First-principles data

## Ta substituting for Sc at the Σ3 (112)[1-10] symmetric tilt grain boundary of L1₂ Al3Sc, solute concentration per unit boundary area: 1.22 nm⁻²
PBEsol + Landauer transport results
remark: the same calculation in r2SCAN missed its lab check on pure metals' clean boundaries; may not be converged
RA_doped − RA_clean: 0.070 fΩ m²
RA: 1.80 fΩ m²
average electron reflection coefficient: 50.5 %
area-normalised Landauer conductance, G/A: 0.2797 ×10¹⁵ S/m²

## reaction Rh(hfac)(CO)2* → Rh(hfac)(CO)* + CO* on Rh(111) precovered with 4.5 C2H5 per nm², 1.57 nm² cell, hfac: hexafluoroacetylacetonate
harmonic transition-state theory on optB88-vdW//rev-vdW-DF2 results
remark: the same calculation in rev-vdW-DF2 missed its lab check on clean surfaces' barriers; may be too fast, as any rise to the separated fragments isn't counted
log10(k_1/s⁻¹), forward step, T = 200 °C: 11.1
log10(k_1/s⁻¹), forward step, T = 300 °C: 11.4
log10(k_1/s⁻¹), forward step, T = 400 °C: 11.6
log10 γ (reaction probability per gas-phase collision with the surface, no blocking by the layer, 300 °C): 0.0

## unsupported 2-cation-layer ZrO2 (001) slab cleaved from the antipolar Pbca phase, indices in the a, b, c = 10.1, 5.3, 5.1 Å setting, adsorbate-free
one-shot HSE06 on r2SCAN+rVV10 orbitals and geometries results
remark: not checked against measurements; the film left that phase as it relaxed, and what it became depends on the search
slab energy in excess of the bulk crystal divided by the total area of both surfaces: 1.019 J m⁻²
total energy relative to the bulk m-phase (P21/c): 897.1 meV per cation

## formation of Al(CH2)(CH3)Cl and CHF3 from Al(CH3)2Cl and CF3 via gas-phase abstraction
PBE0-D3(BJ)//ωB97X-D3(BJ) results
remark: the same calculation in ωB97M-V missed its lab check on activation energies
enthalpy of the doublet transition state relative to the separated reactants at 298 K: 26.2 kJ/mol

## amorphous InGaZnO_x (In/Ga/Zn molar ratio 3/1/1), O atom (neighbours Ga at 1.88 Å (which has 5 O), Zn at 1.95 Å (4 O), In at 2.11 Å (6 O); 2.21 Å from the defect) at an O vacancy (charge +2; the missing O was bonded to 1 In and 2 Ga; nearest metals Ga at 2.1 Å, Ga at 2.2 Å, In at 2.8 Å, In at 3.4 Å and In at 3.5 Å), convolved with a 1 eV broadening function, energies calibrated on the observed peak of ZnO
LAK with a full core hole on r2SCAN geometries results
remark: such values missed their lab check; a learned potential made the glass
O K-edge absorption onset at a cross section of 0.25 Mb: 531.92 eV
absorption-weighted mean photon energy ⟨E⟩ at the O K edge from 528 to 548 eV: 538.42 eV
O K-edge XAS peak position (1st of 2 peaks): 533.4 eV
energy of the 2nd of 2 maxima in the oxygen K-edge X-ray absorption spectrum: 539.5 eV

## amorphous ternary oxide containing gallium and zinc in a mole ratio of 2 to 1, O atom (bonded to 2 Ga and 1 Zn at 1.80 to 1.92 Å), no defects, quench #5
DFT-r2SCAN results
remark: such values missed their lab check; a learned potential made the glass
¹⁷O C_Q: 4.55 MHz
EFG asymmetry parameter η: 0.81

## hydroxylated (101) face of α-cristobalite SiO2 with 4.9 OH nm⁻² present as single silanols, band of the bend of OH bonded to Si (the higher in wavenumber of 2 such; one mode per cell) at the reacting site before the step Hf-O-H* + AlMe3 → Hf-O-AlMe2* + CH4 (earlier: HfCl4 binds at O-H and loses Cl as HCl, then H2O replaces the grafted group's Cl with OH, releasing HCl (three times)), slab model with a cell area of 1.6 nm²
DFT-PBEsol results
remark: not checked against measurements; rough, from few k-points
in-plane IR intensity per cell (x + y): 46 km/mol

## hydroxylated HfO2(-111) of the monoclinic phase, with 2.3 terminal and 2.3 bridging OH groups per nm², reaction OH* + tBuOH → OtBu* + H2O (surface group's replacement), computational cell spanning 1.31 nm^2
r2SCAN+rVV10 results
highest occupied level of the slab relative to the vacuum level before the reaction: -7.02 eV
vacuum-referenced LUMO level of the slab prior to the reaction: -2.18 eV
change in the supercell dipole moment along the outward surface normal from the pre-reaction surface to the TS: 0.40 e Å

## substitutional Zr on the Al site at the Σ3 (111)[1-10] symmetric tilt grain boundary of CsCl-type RhAl, one impurity atom per 0.61 nm²
RPBE results
remark: not checked against measurements; the fracture surfaces are metastable
Δ(2γ_int) per solute atom in the Rice-Wang model, solute at its most stable site on either fracture surface (negative = embrittling): -0.60 eV

## interstitial O near the a-Al2O3/a-InGaZn4O7 interface, 0.1 Å into the amorphous Al2O3 from interface 1, bonded to 2 O in charge +2 and to 2 Al + 3 Zn in charge -2, E_F at the VBM of amorphous InGaZn4O7, vs. O2 molecules
DFT-HSE06 results
remark: one site in one model; its depth differs with its charge; not checked against measurements
formation energy, charge state +1: 0.67 eV

## clean Ni(111), ordered monolayer of C6H6O (R-OH → RO* + ½ H2, R = phenyl), 3.21 molecules/nm², 1 per cell
optB88-vdW on rev-vdW-DF2 geometries results
remark: not checked against measurements
reaction energy per molecule relative to the uncoated surface and gas-phase molecules (negative = favorable): -0.84 eV

## the reaction Ti(N(CH3)2)2Cl2* → Ti(CH3NCH2)(N(CH3)2)Cl2* + H* on Si/Ti-terminated C54-TiSi2(131) (axes a < b < c)
r2SCAN+rVV10//rev-vdW-DF2 results
remark: this method puts whole depositions too far uphill
reaction energy E_rxn, non-interacting separate adsorbates: -0.05 eV

## 4H-carborundum, substitutional boron impurity at the silicon site next to a substitutional scandium impurity at the silicon site, 4H polytype, charge -1, spin 1/2, on the hexagonal site of Si and the quasi-cubic site of Si, about Cs symmetry, nucleus: C with 1 B at 1.74 Å and 3 Si at 1.89 Å, 2.71 Å from the atom with the most spin, mean of 2 alike
DFT-HSE06 results
principal ¹³C hyperfine coupling constant of smallest magnitude: 11.7 MHz
A(¹³C) principal value (second largest in magnitude): 11.9 MHz
largest-magnitude principal value of the ¹³C hyperfine tensor: 20.4 MHz
core-polarization contribution to the ¹³C isotropic hyperfine coupling constant: -2.57 MHz

## cubic iron monoaluminide (space group Pm-3m), sheared along [001] on (110), cell otherwise free to relax
DFT-r2SCAN results
remark: a lower, probably false magnetic state was set aside; run without spin, though a magnetic state lies lower at the highest stress; past the first instability in r2SCAN
elastic strain energy per atom at a shear strain of 17.5%: 157.3 meV atom⁻¹
elastic strain energy per atom at a shear strain of 21%: 214.3 meV atom⁻¹
elastic strain energy per atom at a shear strain of 24.5%: 273.5 meV atom⁻¹
elastic strain energy per atom at a shear strain of 28%: 333.0 meV atom⁻¹
elastic strain energy per atom at a shear strain of 31.5%: 392.0 meV atom⁻¹
elastic strain energy per atom at a shear strain of 35%: 449.5 meV atom⁻¹

## substitutional indium (In_Hf) near the interface in an amorphous HfO2-on-InGaZnO4 stack, both layers amorphous, d = 1.5 Å from interface 1 into a-HfO2, local coordination 6 × O
DFT-HSE06 results
remark: one site in one model; a metastable level; this method missed its lab check
trap energy E_T − E_V for the 0/-1 transition, with respect to the a-InGaZnO4 valence band: 0.92 eV
CTL (0/-1) depth below the a-InGaZnO4 CBM: 1.70 eV
trap energy E_T − E_V for the 0/-1 transition, with respect to the a-HfO2 valence band: 0.62 eV
CTL (0/-1) depth below the a-HfO2 CBM: 4.94 eV

## amorphous InGaZnO_x (In/Ga/Zn molar ratio 1/2/1), O atom (bonded to 1 In, 1 Ga and 1 Zn; 3.88 Å from the defect) at interstitial H (charge +1; as a hydroxyl; nearest metals Ga at 2.4 Å, Ga at 2.5 Å, Zn at 2.9 Å, In at 3.1 Å and Ga at 3.2 Å)
HSE06 on r2SCAN geometries results
remark: such values missed their lab check; a learned potential made the glass
¹⁷O C_Q: 5.37 MHz

## amorphous In-Ga-Zn oxide (In:Ga:Zn = 4:1:1), In atom (bonded to 6 O; 3.77 Å from the defect) at interstitial H (charge -1; as a hydroxyl; nearest metals In at 2.6 Å, In at 2.7 Å, In at 2.8 Å, Zn at 3.2 Å and In at 3.2 Å)
DFT-r2SCAN results
remark: such values missed their lab check, which had only other elements; a learned potential made the glass; it may ionize in a larger cell; metals trap two of the electrons, and in HSE06 such forms are almost never as stable as charge +1
C_Q(¹¹⁵In): -158 MHz
EFG asymmetry parameter η: 0.74

## polar orthorhombic (Pca21) Hf0.5Zr0.5O2 with Ca on 3.12% of the cation sites and Ta on 6.25% of the cation sites, stress-free, one quasi-random Zr15Hf14Ta2CaO64 cell, uniform polarization reversal with the polar and spacer layers swapping roles
DFT-r2SCAN results
remark: not checked against measurements; another path to the same state is lower
energy barrier for polarization reversal: 65.4 meV per formula unit

## amorphous InGaZnO_x (In/Ga/Zn molar ratio 1/3/6), O atom (neighbours Zn at 1.93 Å (which has 4 O), Zn at 1.95 Å (4 O), Zn at 1.98 Å (3 O), Zn at 2.17 Å (5 O); 3.12 Å from the defect) at interstitial H (charge -1; as H on metal; nearest metals Zn at 1.6 Å, In at 2.2 Å, Zn at 2.6 Å, Ga at 2.7 Å and Ga at 3.1 Å)
LAK ΔSCF on r2SCAN geometries results
remark: not checked against measurements; a learned potential made the glass; usually not the lowest form at this charge; includes a lasting rearrangement of the glass; without the cell's charged background, about 0.2 eV higher per unit of positive charge
O 1s core-level binding energy shift relative to the O average in the defect-free film: -0.16 eV

## a regular Zn-O bond near the interface of amorphous Al2O3 on ZnO(11-20), 0.1 Å into the ZnO from interface 1, total charge 0, reaction: Zn-O + H2 → Zn-H + H-O
r2SCAN + transition-state theory with a kT/h prefactor results
remark: one path at one site in one model; not checked against measurements
log10 k_r (s⁻¹, ZPE-corrected, T = 125 °C): 8.0
log10 k_r (s⁻¹, ZPE-corrected, T = 400 °C): 10.2

## amorphous ternary oxide containing indium and zinc in a mole ratio of 2 to 1, O atom (bonded to 3 In and 1 Zn; 2.69 Å from the defect) at an O vacancy with one H 2.8 Å away (charge -1; as H on metal; the missing O was bonded to 3 In; the metals nearest to the vacant site are In at 1.4 Å, Zn at 2.0 Å, Zn at 2.4 Å, In at 2.5 Å and Zn at 3.2 Å)
DFT-r2SCAN results
remark: such values missed their lab check; a learned potential made the glass; the structure isn't a minimum in HSE06; it may ionize in a larger cell; metals trap two of the electrons, and in HSE06 such forms are almost never as stable as charge +1; the sign means little, as η is near 1
¹⁷O C_Q: -2.98 MHz
EFG asymmetry parameter η: 0.98

## amorphous ternary oxide containing indium and gallium in a mole ratio of 2 to 1, O atom (bonded to 3 In; 2.88 Å from the defect) at an O vacancy holding one H (charge -1; as H on metal; the missing O was bonded to 2 In and 1 Ga; nearest metals Ga at 1.8 Å, In at 2.0 Å, In at 2.4 Å, In at 3.4 Å and In at 3.5 Å)
LAK on r2SCAN geometries results
remark: such values missed their lab check; a learned potential made the glass; it may ionize in a larger cell; metals trap two of the electrons, and in HSE06 such forms are almost never as stable as charge +1; includes a lasting rearrangement of the glass
¹⁷O C_Q: 4.46 MHz

## a-Si3N4 with F and NH in a rearranged structure, after HF adsorption at 1.7 per nm², removal of one surface atom as SiF4(g), in-plane supercell area: 1.16 nm2
RPBE//r2SCAN+rVV10 results
remark: not checked against measurements; a rebuilt layer, which a real surface needn't reach; an upper bound; one patch of a glass that a learned potential made
lowest-energy removal cost among the sites examined, any ligands taken off the surface: 4.77 eV

## a shorted capacitor of polar (Pca21) Hf0.5Zr0.5O2 (001) between Ti-ended TiN(111) electrodes, 8 cation planes thick, ordered alloy, rock-salt TiN strained to fit the film, abrupt single-domain model, polarization counted from cubic fluorite, with Mo in place of the metal of the electrode's first plane at its top interface, polarized away from the top interface
LDA on r2SCAN+rVV10 geometries results
remark: the same calculation in HSE06 missed its lab check; the film became distorted at an interface
electron injection barrier at the electrode from which the polarization points away: 1.10 eV
Schottky barrier for electrons Φ_Bn (P toward the contact): 0.29 eV
hole Schottky barrier height with polarization pointing away from the interface: 2.85 eV
hole barrier height for polarization directed toward the interface: 3.65 eV